amorphous SiO2 with 4.1 OH per nm², reaction O-H* + Hf(OtBu)4 → O-Hf(OtBu)3* + tBuOH (Hf(OtBu)4 = tetrakis(tert-butoxo)hafnium) at a full inhibitor layer of bis(dimethylamino)dimethylsilane (bound by SiMe2(NMe2)2 + H* → SiC4H12N* + C2H7N; 2.1 per nm²), less one molecule per cell,, 1.45 nm² cell | HSE06-D3(BJ)//r²SCAN+rVV10 (remark: not checked against measurements; crowded by its periodic images; one patch of a glass that a learned potential made; the reference layer relaxed to a lower form; the slab has a lower form) | activation barrier (from the adsorbed state): 0.65 eV
monoclinic ZnGaInO4 (P2/m, #10), Tc substituting for Ga, with its cations ordered, net spin 2 μB at charge +2 and 3 μB at charge +1 | HISS (remark: this method missed its lab check) | transition level above valence band (+2/+1): 2.34 eV | transition level below conduction band (+2/+1): 1.70 eV
bare TiN(100), reaction SiMe2(tBu)(NMe2) → C8H20NSi* + H* (by C-H scission, with the H going to the surface's N; SiMe2(tBu)(NMe2) = (tert-butyl)(dimethylamino)dimethylsilane), 1.16 nm² cell | r²SCAN+rVV10 | Bader charge of the reacting Ti atom at the transition state: 1.87 e | Bader charge of the reacting N atom at the transition state: -1.73 e | Bader charge of the reacting C atom at the transition state: -1.19 e | Bader charge of the reacting H atom at the transition state: 0.34 e
diamond cubic Si (Fd-3m, #227), Se–H complex (Se(Si)–H(i)), charge 0, C3v symmetry, local vibrational mode: the 2nd highest of 2, a bend or wag of H across its bond to Si, 2-fold degenerate | PBEsol at r²SCAN's lattice | harmonic wavenumber (64-site cell, one k-point): 764 cm-1
BiI3 sublimation as Bi2I6 vapor (2 formula units per gas molecule), layered structure, space group R-3, 2 formula units per primitive cell | r²SCAN-D4//rev-vdW-DF2 (remark: the same calculation in rev-vdW-DF2 missed its lab check on differences between like compounds) | static sublimation energy (no vibrations): 219.2 kJ/mol | sublimation enthalpy at 298 K: 214.3 kJ/mol
aqueous cleavage of the Si-O bond of Si(CH3)3-OSi(OH)3 (a cluster model of a silylated oxide or low-k film) by HF with H3O⁺, 3 further explicit waters, etchant at 1 mol/L, its parts already together, direct path with no adduct | ωB97M-V/SMD//B3LYP-D4 (remark: this method missed its lab check) | Gibbs energy barrier at 25 °C (largest rise from the reactants or any minimum reached first): 90.8 kJ/mol | log10 of the Eyring rate per bond in s⁻¹ (25 °C, 1 mol/L of preassociated etchant): -3.1
the aqueous oxidation of the Si-H bond of Si(GeH3)(OH)2-H (a cluster model of SiGe) by H2O2, 3 further explicit waters, etchant at 1 mol/L, multistep oxidation | ωB97M-V/C-PCM//B3LYP-D4 (remark: this method missed its lab check) | Gibbs energy barrier at 25 °C (largest rise from the reactants or any minimum reached first): 122.5 kJ/mol | log10 of the Eyring rate per bond in s⁻¹ (25 °C, 1 mol/L of etchant): -8.7
H interstitial in amorphous In-Ga-O (In:Ga = 1:1) | DD-PBE0 (remark: a learned potential made the glass; not checked against measurements; leaves out levels buried in the valence band; some of its traps are shallow in r2SCAN, and may ionise in a larger cell) | standard deviation over sites of the filled Kohn-Sham defect level (charge -1, as a hydroxyl beside two trapped electrons): 0.42 eV
Si dangling bond (backed by two O and one Si) with added NH2 near the interface of SiO2 on Si(110), 1.4 Å into the amorphous SiO2 from interface 1 | HISS (remark: one site in one model; the site was built around H, so may be tight; a lower structure may be missing; not checked against measurements) | passivation reaction energy (negative if exothermic) exchanging atoms with N2 molecules and H2 molecules (Fermi level at mid-gap of Si): -3.05 eV | passivation reaction energy (negative if exothermic) from NH3, releasing 1/2 H2 (Fermi level at mid-gap of Si): -1.82 eV
interstitial C at the coincidence interface of B20 CoSi(001) with Ti(0001), one solute atom per 1.15 nm², matched at 6:15 surface cells, rotated by 0°, Ti strained by 3.4% and -0.5% | RPBE (remark: not checked against measurements; an idealized interface, with no sites tried inside the Ti; the partner has distorted; the interface was relaxed in a higher electronic state) | segregation energy from an interstitial site in bulk CoSi (negative if bound) (most stable site): -4.93 eV
gaseous Mg(iPr-amd)2, iPr-amd: N,N'-diisopropylacetamidinato | PBE0-D3(BJ) | dipole moment: 0.05 D | HOMO energy: -5.40 eV | theoretical HOMO-LUMO gap: 5.13 eV | zero-point energy: 1282.3 kJ/mol | standard entropy at 298 K: 746 J/(mol K) | harmonic wavenumber of the strongest infrared band: 1569 cm-1
reaction Mo((CH3)3CN)2(N(CH3)2)2* → Mo((CH3)3CN)2(CH3NCH2)(N(CH3)2)* + H* on Mo(110) precovered with 3.4 N(CH3)2 per nm², 1.75 nm² cell | harmonic transition-state theory on r²SCAN+rVV10//rev-vdW-DF2 (remark: the same calculation in rev-vdW-DF2 missed its lab check on clean surfaces' barriers; the layer rearranges into a higher form than its reference, and a lower one may exist; may be too fast, as any rise to the separated fragments isn't counted) | log10 of the forward rate constant in s⁻¹ (200 °C): 0.9 | log10 of the forward rate constant in s⁻¹ (300 °C): 1.6 | log10 of the forward rate constant in s⁻¹ (400 °C): 2.1 | log10 of the reaction probability per collision from the gas (300 °C, if the layer doesn't block it): -11.9